PET-MAD-S 1.6 (machine-learned potential) run on Al3 Ga2 In1 P6 (P31m) (remark: without LO-TO splitting) finished: top optical phonon = 420 cm-1
MACE-MPA-0 (machine-learned potential) run on Ga1 O3 Sc1 (R32) finished: bulk modulus = 177 GPa
DFT-PBEsol run on chalcopyrite CdSnAs2 finished: volume = 28.0 Å³/atom
r2SCAN+rVV10 run on Al3 Cu1 Ir1 Ni1 (Cmcm) finished: computed band gap = 0.00 eV
DFT-PBEsol run on As1 Cu2 Mn2 Sb1 (P4mm), -2.4% uniaxial strain parallel to [001] (remark: not the ground state) finished: volume = 15.2 Å³/atom
DFT (r2SCAN) run on K3 Nb1 O9 Ta2 (P4/mmm), [100], [001] shear strain component = +6.75% finished: mean electron mass = 0.44 m_e
LDA (VWN) run on Co1 Si1 Ti1 (Pnma) finished: density of states within about 0.4 eV of the Fermi level = 0.748 states/eV per atom
DFT-PBE run on Hf1 N6 W2 Zr3 (P-3m1) finished: energy of formation = -0.95 eV/atom
DFT-PBEsol run on B1 In3 P2 Sb2 (Cmm2), external pressure of 3 GPa finished: computed band gap = 0.00 eV
PET-MAD-S 1.6 (machine-learned potential) run on Ca3 F8 Pb1 (Cmmm), (001) biaxial strain, ε = -1.5% finished: volume = 14.2 Å³/atom
DFT (LDA) run on ordered Ga0.75Al0.25As (P3m1) finished: hole mass (harmonic mean over directions) = 0.108 m_e
PET-MAD-S 1.6 (machine-learned potential) run on Al5 Cu1 Ni1 Pt2 (P3m1), -0.75% uniaxial strain parallel to [0001] finished: volume = 16.4 Å³/atom
DFT-PBEsol run on YSc4InN6 (Cm), +2.4% shear strain between [010] and [001] (remark: doubtful) finished: mean electronic relative permittivity = 10.41, long-wavelength refractive index (mean over directions) = 3.226
DFT-PBEsol run on In2 N4 Sc1 Y1 (Imma), 46% unlike-species pairs, Imma ordering finished: density = 6.910 g/cm³, mean distance to the nearest neighbour = 2.304 Å, lattice constant a = 6.557 Å, lattice constant b = 6.611 Å, lattice constant c = 9.303 Å
SevenNet-0 (machine-learned potential) run on Zr2NS (R-3m) finished: bulk modulus = 158 GPa
DFT-PBEsol run on Mo1 O9 S1 W1 (P2/m) finished: density = 4.861 g/cm³, mean distance to the nearest neighbour = 1.758 Å, lattice constant a = 6.827 Å, lattice constant b = 3.722 Å, lattice constant c = 6.833 Å, β of the conventional cell = 116.3 °
DFT (LDA) run on Se4 Sn1 V1 (P2/m), +2.4% uniaxial strain parallel to [001] finished: net moment = 0.07 μB/atom
DFT-PBE run on Fe3NiB4 (Imm2) (remark: doubtful: it includes the strain energy of another functional's geometry) finished: energy of formation = -0.36 eV/atom
SevenNet-l3i5 (machine-learned potential) run on Li2TaNbO6 (C2), +0.5% uniaxial strain along [001] finished: energy relative to the unstrained cell = 0.079 meV/atom, uniaxial stress, positive in tension = 0.416 GPa
PBE0@PBE run on Ag1 I6 Lu1 Rb2 (Fm-3m) finished: computed band gap = 3.95 eV
SevenNet-l3i5 (machine-learned potential) run on Ge2 O8 Pb1 Si1 (C2), -0.5% uniaxial strain parallel to [100] finished: energy relative to the unstrained cell = 0.024 meV/atom, uniaxial stress, positive in tension = -0.097 GPa
Stillinger-Weber (force field) run on Cd1 Hg1 S1 Se1 (R3m) finished: volume = 26.4 Å³/atom
PET-OMat-S (machine-learned potential) run on ordered Sn0.5Ge0.5Se (R-3m) finished: lowest optical phonon at the zone centre (negative if imaginary) = -78.46 cm⁻¹
rVV10 run on NiGe2 (Cmce), +2% biaxial strain in the (001) plane finished: density of states within about 0.4 eV of the Fermi level = 0.387 states/eV per atom